Computed values

Ti6SnBi2 in P-62m / DFT (r2SCAN) / CIELAB lightness L*: 73 / CIE a*: 0.00 / b*: 1 / chroma C*: 1
SmIr3B2 in P6/mmm / DFT (r2SCAN) / CIELAB lightness L*: 79 / CIE a*: -1 / b*: 8 / chroma C*: 8
BaLaPd4In2 in P-6m2 / DFT (r2SCAN) / CIELAB lightness L*: 71 / CIE a*: 3 / b*: 4 / chroma C*: 5
Sc6IrZn5 in Cmmm / DFT (r2SCAN) / CIELAB lightness L*: 75 / CIE a*: 0.00 / b*: 5 / chroma C*: 5
Zr4CoAg in P4/mcc / DFT (r2SCAN) / CIELAB lightness L*: 79 / CIE a*: 2 / b*: 3 / chroma C*: 4
Ni4ZnSn in C2/m / DFT (r2SCAN) / CIELAB lightness L*: 76 / CIE a*: 5 / b*: 7 / chroma C*: 8
Y5Ir4Au in P4/mmm / DFT (r2SCAN) / CIELAB lightness L*: 76 / CIE a*: 12 / b*: 19 / chroma C*: 23
Cu2AuGa2 in C2/m / DFT (r2SCAN) / CIELAB lightness L*: 87 / CIE a*: 0.00 / b*: 4 / chroma C*: 4
MgMoB4 in Immm / DFT (r2SCAN) / CIELAB lightness L*: 72 / CIE a*: 2 / b*: 12 / chroma C*: 12
SrMg3Rh in P2_1/m / DFT (r2SCAN) / CIELAB lightness L*: 83 / CIE a*: 2 / b*: 2 / chroma C*: 3
Mg8In2Sb in C2/m / DFT (r2SCAN) / CIELAB lightness L*: 91 / CIE a*: 0.00 / b*: -1 / chroma C*: 1
Ca5Pt2Ga in I4/mcm / DFT (r2SCAN) / CIELAB lightness L*: 80 / CIE a*: 1 / b*: 2 / chroma C*: 3
Sr2RhPd4Sn3 in P-4m2 / DFT (r2SCAN) / CIELAB lightness L*: 80 / CIE a*: 2 / b*: 11 / chroma C*: 11
Y8C3O2 in C2/m / DFT (r2SCAN) / CIELAB lightness L*: 66 / CIE a*: 2 / b*: 5 / chroma C*: 5
Sr3Ag4Au4 in Immm / DFT (r2SCAN) / CIELAB lightness L*: 79 / CIE a*: 0.00 / b*: 7 / chroma C*: 7
Nb15W in Cmmm / DFT (r2SCAN) / CIELAB lightness L*: 79 / CIE a*: 1 / b*: -2 / chroma C*: 2